{"formula": "4H-SiC", "sg": "P6_3mc, hexagonal", "case": "substitutional F impurity at the C site paired with a substitutional P impurity at the Si site (F_C–P_Si), 4H polytype, charge +1, spin 1/2, on the hexagonal site of Si and the quasi-cubic site of C, about C1 symmetry, nucleus: Si with 4 C at 1.88 to 1.90 Å, 2.96 Å from the atom with the most spin", "xc": "HSE06", "remark": "the isotropic part lacks core polarization", "²⁹Si HFC Axx (principal value of smallest magnitude) [MHz]": -22.2, "²⁹Si principal hyperfine coupling constant (intermediate in magnitude) [MHz]": -23.4, "²⁹Si principal hyperfine coupling constant of largest magnitude [MHz]": -28.8}
{"formula": "diamond cubic Si", "case": "substitutional B atom paired with a Cr interstitial defect (B_Si–Cr_i), charge 0, spin 5/2, about C3v symmetry, nucleus: Si with 4 Si at 2.34 to 2.46 Å and 1 Cr at 2.48 Å, 2.48 Å from the atom with the most spin, mean of 3 alike", "xc": "HSE06", "remark": "the isotropic part lacks core polarization", "²⁹Si HFC Axx (principal value of smallest magnitude) [MHz]": 5.85, "²⁹Si principal hyperfine coupling constant (intermediate in magnitude) [MHz]": 7.63, "²⁹Si principal hyperfine coupling constant of largest magnitude [MHz]": 9.30}
{"formula": "β-Si3N4", "sg": "P63/m", "case": "O on N's site next to P on Si's site, charge -1, spin 1/2, on the N site with 3 Si at a mean 1.73 Å, about C1 symmetry, nucleus: Si with 4 N at 1.72 to 1.74 Å, 2.58 Å from the atom with the most spin", "xc": "HSE06", "remark": "this charge is never the stable one; the isotropic part lacks core polarization", "²⁹Si HFC Axx (principal value of smallest magnitude) [MHz]": -7.46, "²⁹Si principal hyperfine coupling constant (intermediate in magnitude) [MHz]": -8.34, "²⁹Si principal hyperfine coupling constant of largest magnitude [MHz]": -14.3}